Calculated properties

The band of the bend of OH bonded to three La (mixed with the skeletal bend at OH bonded to three La; antisymmetric La-O stretch of OH bonded to three La; the 6th highest in wavenumber of 6 such; 10 modes per cell) on hydroxylated hexagonal La2O3(0001) at a coverage of 10.0 OH per nm² (1.2 nm² cell) was studied in rev-vdW-DF2 (remark: such values missed their lab check in r2SCAN+rVV10; one of several forms of this termination; less sure, as it couples to atoms that were held), where its ω_harm (intensity-weighted mean) equals 398 cm-1. Within optB88-vdW//rev-vdW-DF2, *C2H5 → *CH3CH + *H on Al3Ta(110) (Al-terminated) (remark: the same calculation in rev-vdW-DF2 missed its lab check) is found to have an intrinsic activation energy of the surface step, from the adsorbed reactant of 1.68 eV.